Formula, Theory, Result
C14 Laves phase HfMn₂, LDA, spin moment of Hf 0.00 μB; spin moment of Mn 0.00 μB
cubic Laves phase HfZn₂, vdW-DF3-opt2, spin moment of Hf 0.34 μB